Al3C5Hf3 in P63/mmc, no. 194
functional: rSCAN
electronic density of states near the Fermi level (within about 0.4 eV): 0.076 states/eV per atom

Ba3HfO9Pb2 in P4/mmm, no. 123
functional: r2SCAN
remark: doubtful
electronic density of states near the Fermi level (within about 0.4 eV): 0.029 states/eV per atom

Li2MnO8V3 in R-3m, no. 166, at 2 GPa
functional: LAK
electronic density of states near the Fermi level (within about 0.4 eV): 0.288 states/eV per atom
spin polarization P close to the Fermi level: 98.35 %
largest single-site spin moment (m_max): 3.435 Bohr magnetons

Ge3Ir4Ni4Si5 in Pm, no. 6, +3.6% shear strain between [100] and [001]
functional: PBEsol
electronic density of states near the Fermi level (within about 0.4 eV): 0.338 states/eV per atom
E_strained − E_unstrained: 6.379 meV atom⁻¹
σ_shear: 4.205 GPa

Ag5NiSn2 in Pmmn, no. 59
functional: PBE
electronic density of states near the Fermi level (within about 0.4 eV): 0.392 states/eV per atom

Hf2TiMoSi2 in P21/m, +1.2% biaxial strain in the (010) plane
functional: PBE
electronic density of states near the Fermi level (within about 0.4 eV): 0.597 states/eV per atom
spin polarization P close to the Fermi level: -10.13 %
largest single-site spin moment (m_max): 0.275 Bohr magnetons
E_strained − E_unstrained: 3.774 meV atom⁻¹
average in-plane stress (tensile positive): 2.877 GPa

Al12Mo2NbTa in Pmmm, no. 47, -2.4% uniaxial strain along [100]
functional: r2SCAN
electronic density of states near the Fermi level (within about 0.4 eV): 0.321 states/eV per atom
E_strained − E_unstrained: 4.181 meV atom⁻¹
uniaxial normal stress (compression negative): -3.823 GPa

Co12MoNb3 in P4/mmm, no. 123, +2% biaxial strain in the (001) plane
functional: PBE
electronic density of states near the Fermi level (within about 0.4 eV): 1.063 states/eV per atom
E_strained − E_unstrained: 10.71 meV atom⁻¹
average in-plane stress (tensile positive): 7.152 GPa

δ-molybdenum mononitride in P63mc, no. 186, +2.25% shear strain between [0001] and [1-100]
functional: PBEsol
electronic density of states near the Fermi level (within about 0.4 eV): 0.403 states/eV per atom
E_strained − E_unstrained: 4.594 meV atom⁻¹
σ_shear: 6.591 GPa

Co7Mo3Nb3 in R3m, no. 160, -2% uniaxial strain along [0001]
functional: PBEsol
electronic density of states near the Fermi level (within about 0.4 eV): 1.141 states/eV per atom

Al5AsInN5 in P3m1, no. 156, on the lattice of GaAl5N5As
functional: rVV10
electronic density of states near the Fermi level (within about 0.4 eV): 0.142 states/eV per atom

Co6MgSi6 in P6/mmm, no. 191, on the lattice of MgCo6Ge6
functional: r2SCAN
electronic density of states near the Fermi level (within about 0.4 eV): 0.460 states/eV per atom

Fe2MnNi9 in P-3m1, no. 164
functional: PBE
electronic density of states near the Fermi level (within about 0.4 eV): 0.776 states/eV per atom
spin polarization P close to the Fermi level: -38.21 %
largest single-site spin moment (m_max): 3.121 Bohr magnetons

C5GePb6 in P3m1, no. 156
functional: LDA
electronic density of states near the Fermi level (within about 0.4 eV): 0.256 states/eV per atom

Al2As3In4N3 in Cm, no. 8
functional: PBE
electronic density of states near the Fermi level (within about 0.4 eV): 0.195 states/eV per atom

Pt4S3Se5 in P3m1
functional: PBE
electronic density of states near the Fermi level (within about 0.4 eV): 0.205 states/eV per atom

CrMo2N3 in Cmc21, no. 36
functional: AM05
electronic density of states near the Fermi level (within about 0.4 eV): 0.629 states/eV per atom

Ta2WCo9 in R3m, +1.5% uniaxial strain along [11-20]
functional: PBE
electronic density of states near the Fermi level (within about 0.4 eV): 0.975 states/eV per atom

Al3RuTi2 in I-4m2, no. 119, +1.2% biaxial strain in the (001) plane
functional: PBE
electronic density of states near the Fermi level (within about 0.4 eV): 0.551 states/eV per atom
E_strained − E_unstrained: 2.332 meV atom⁻¹
average in-plane stress (tensile positive): 1.941 GPa

Se9Sn4TeZr in P3m1, no. 156
functional: r²SCAN+rVV10
electronic density of states near the Fermi level (within about 0.4 eV): 0.118 states/eV per atom

Ge4WZr in P2, no. 3, +1.5% biaxial strain in the (001) plane
functional: PBE
electronic density of states near the Fermi level (within about 0.4 eV): 0.373 states/eV per atom
E_strained − E_unstrained: 7.230 meV atom⁻¹
average in-plane stress (tensile positive): 4.600 GPa

Ge3As4 in P63/m
functional: rSCAN
electronic density of states near the Fermi level (within about 0.4 eV): 0.225 states/eV per atom

Hf3Nb2Se10 in I4/mmm
functional: PBEsol
electronic density of states near the Fermi level (within about 0.4 eV): 0.778 states/eV per atom

NbO4Ta in I41md, no. 109
functional: RPBE
electronic density of states near the Fermi level (within about 0.4 eV): 0.438 states/eV per atom